Calculated properties

Formula; Symmetry; Case; Theory; Work function φ [eV]
Ti2TaCo3(001) slab; Imma; thickness t = 11.8 Å; DFT (r2SCAN); 4.4